r²SCAN gives Rb2MgAlGe2 (Pmma) a magnetic moment of 0.05 μB/atom.
GGA-PBEsol predicts that SrCoSi (P4/nmm) has a magnetic moment of 0.00 μB/atom.